When the Zr_Ti defect in LaTi2Zn9 in R-3m, no. 166 (25% Zr) is calculated with PBEsol, the mean density of states in a window of roughly ±0.4 eV centred on EF is 0.592 states/eV per atom, the spin polarisation in the vicinity of the Fermi level is -11.32 %, the total spin magnetic moment of the cell is 4.3 Bohr magnetons and the largest local magnetic moment (spin contribution) is 1.004 Bohr magnetons.
When the (010) surface of MgZn3SeTe3 in Cm (4.3 Å film) is calculated with HSE06, the theoretical minimum direct band gap is 3.579 eV.
When a (0001)-oriented film of Mn2Ga2Si (about 10 Å thick (on the ordered crystal's own axes), with Pb for the outermost Ga) is calculated with HSE06 (remark: doubtful), the work function is 3.9 eV.
We ran r2SCAN on Fr2ScInCl6(110) in Fm-3m, no. 225 (15.4 Å film) and found that its VBM depth below vacuum is 6.0 eV.
When tellurium(VI) oxide (TeO3) in C2/m, no. 12 is calculated with GW (G0W0 from PBEsol), the theoretical minimum direct band gap is 5.038 eV.
When Mg12S10TeSe in C2 is calculated with PBEsol, the volume is 24 Å^3/atom.
When CdZn4SeTe4(100) in Imm2, no. 44 (6.4 Å film) is calculated with HSE06, the EA is 3.3 eV.
We ran r2SCAN on Ca10PbSb5 in Amm2 (middle pair) and found that its E_int of the pair (< 0 for attraction) is -0.023 eV.
When HfPdGa2(100) in Pnma, no. 62 (16.3 Å film) is calculated with r2SCAN, the work function is 4.3 eV.
When a neutral Te-on-Ge antisite in PdGeTe in P213 (24-atom cell) is calculated with OFR2, the mean density of states in a window of roughly ±0.4 eV centred on EF is 0.340 states/eV per atom.
We ran PBEsol on MgAu3Zn4 in C2/m, no. 12 and found that its heat of formation is -0.3 eV/atom.
We ran rev-vdW-DF2 on alpha′-Ag3In in Pm-3m, no. 221 (remark: doubtful) and found that its mean density of states in a window of roughly ±0.4 eV centred on EF is 0.328 states/eV per atom.
We ran r2SCAN on BaCaZn(110) in I4mm, no. 107 (13.6 Å film) and found that its mean density of states in a window of roughly ±0.2 eV centred on EF is 0.927 states/eV per atom.
We ran r2SCAN on CoPt2Ni in R-3m and found that its net spin moment is 0.8 μB per atom.
We ran PET-OMat-S+D3(BJ) (machine-learned potential) on the P_S defect (site 3 of 3) in Ba6PtS5 in C2/m, no. 12 (1 in 15) and found that its substitution energy is 2.9 eV.
When Sr4AuGa(110) in P4/mmm, no. 123 (10.9 Å film) is calculated with WC (remark: doubtful: it includes the strain energy of another functional's geometry), the surface energy per unit area is 0.6 J/m².
We ran PBEsol on MoWPt2 in C2/m, no. 12 and found that its mean density of states in a window of roughly ±0.4 eV centred on EF is 0.649 states/eV per atom and its energy relative to the composition-weighted average of MoPt and WPt in their Pmma forms is -3.656 meV/atom.
When Mg2IrCu3 in R-3m, no. 166 is calculated with BLYP, the mean density of states in a window of roughly ±0.4 eV centred on EF is 0.405 states/eV per atom.
When Mg2Zn3SSe4(010) in Cm, no. 8 (8.1 Å film) is calculated with HSE06, the theoretical minimum direct band gap is 3.353 eV.
We ran MACE-MPA-0 (machine-learned potential) on WIrRh(010) in P2_1/m, no. 11 (6.5 Å film) and found that its surface energy per unit area is 2.5 J/m².
We ran SOGGA on the neutral Zn_i defect in Zn7SSe6 in Imm2, no. 44 (28-atom cell, from the pure elements) and found that its defect formation energy is 2.8 eV.
We ran MS-PBEl on a 2D form of TiSTe in R-3m, no. 166 (3 layers) and found that its theoretical band gap is 0.0 eV.
When the Ti_Y defect (12-fold site) in Y2Pt5Si2 in P4/mmm, no. 123 (1 in 8) is calculated with r2SCAN, the substitution energy is 1.3 eV.
We ran LDA on the (110) surface of Cs2KIrH6 in Fm-3m (12.4 Å film) and found that its VBM depth below vacuum is 3.6 eV.